Simulation summary

Compound; System; Theory; Remark; Result
hydroxylated α-Al2O3(0001), with 5.1 terminal OH and 5.1 bridging OH per nm²; "surface O atom (bonded to Al, and to Si of the adsorbate; 0.1 Å below the adsorbate-free surface's top heavy atom) beside the adsorbed product of the step O-H* + SiH(NMe2)3 → O-SiH(NMe2)2* + HNMe2, coverage 0.73 per nm²"; PBEsol ΔSCF on r2SCAN+rVV10 geometries; "its lab check passed, but had no case like this; the product may have lower forms"; "core-level O 1s binding energy (from the vacuum level of the adsorbate-free surface, calibrated to one measured line) 536.54 eV; core-level O 1s binding-energy shift (relative to the substrate's own line) 0.03 eV"
OH-terminated m-HfO2(001) (7.6 bridging OH nm⁻²); "surface O atom (bonded to 2 Hf, and to Hf of the adsorbate; 0.5 Å below the adsorbate-free surface's top heavy atom; one of 2 alike) beside the adsorbed product of the step O-H* + (O)2HfCl2* → (O)3HfCl* + HCl (earlier: HfCl4 binds at O-H and loses Cl as HCl, then the grafted group loses Cl as HCl to another O-H), at a coverage of 0.95/nm²"; PBEsol ΔSCF on r2SCAN+rVV10 geometries; "its lab check passed, but had no case like this; the product may have lower forms"; "core-level O 1s binding energy (from the vacuum level of the adsorbate-free surface, calibrated to one measured line) 535.40 eV; core-level O 1s binding-energy shift (relative to the substrate's own line) 0.00 eV"
unfunctionalized (10-10) face of ZnO in the wurtzite structure; "surface O atom (bonded to 3 Zn, and to Si of the adsorbate; 0.2 Å above the adsorbate-free surface's top heavy atom) beside the adsorbed product of the step SiH2(NEt2)2 → SiH2(NEt2)* + NEt2*, at a coverage of 0.75/nm²"; r2SCAN ΔSCF on r2SCAN+rVV10 geometries; "its lab check passed, but had no case like this; the product may have lower forms"; "core-level O 1s binding energy (from the vacuum level of the adsorbate-free surface, calibrated to one measured line) 536.84 eV; core-level O 1s binding-energy shift (relative to the substrate's own line) 1.37 eV; initial-state part of the O 1s shift (relative to the substrate's own line) 0.88 eV; final-state (screening) part of the O 1s shift (relative to the substrate's own line) 0.49 eV"
α-cristobalite SiO2(101) with 4.9 single silanols per nm²; "surface O atom (bonded to H and Si, and to Co of the adsorbate; level with the adsorbate-free surface's top heavy atom) beside the adsorbed product of the step O-Co(C5H5)* + H2O2 → O-Co(OOH)* + CpH (earlier: CoCp2 binds at O-H and loses Cp as CpH), coverage 0.61 per nm²"; r2SCAN ΔSCF on r2SCAN+rVV10 geometries; "its lab check passed, but had no case like this; the product may have lower forms"; "core-level O 1s binding energy (from the vacuum level of the adsorbate-free surface, calibrated to one measured line) 539.36 eV; core-level O 1s binding-energy shift (relative to the substrate's own line) 1.39 eV; initial-state part of the O 1s shift (relative to the substrate's own line) 1.11 eV; final-state (screening) part of the O 1s shift (relative to the substrate's own line) 0.28 eV"
hydroxylated anatase TiO2(001) surface (4.7 terminal OH/nm²); "surface O atom (bonded to 2 Ti, and to Si of the adsorbate; 0.7 Å below the adsorbate-free surface's top heavy atom) beside intact adsorbed Si(nPr)Cl3, at a coverage of 0.78/nm²"; HSE06 ΔSCF on r2SCAN+rVV10 geometries; "its lab check passed, but had no case like this; the real surface's full reconstruction is left out"; "core-level O 1s binding energy (from the vacuum level of the adsorbate-free surface, calibrated to one measured line) 536.81 eV; core-level O 1s binding-energy shift (relative to the substrate's own line) 1.05 eV"
OH-terminated m-ZrO2(-111) (4.5 bridging OH nm⁻²); "O atom (in C12H10Co2O6; bonded to C; one of 5 alike) of reacted dicobalt hexacarbonyl tert-butylacetylene (rearranged), at a coverage of 0.75/nm²"; r2SCAN ΔSCF on r2SCAN+rVV10 geometries; "its lab check passed, but had no case like this; other products may be lower; less sure, as electrons probably drifted into a level that the hole pulls down"; "core-level O 1s binding energy (from the vacuum level of the adsorbate-free surface, calibrated to one measured line) 538.77 eV; core-level O 1s binding-energy shift (relative to the substrate's own line) 4.11 eV; final-state (screening) part of the O 1s shift (relative to the substrate's own line) 0.74 eV"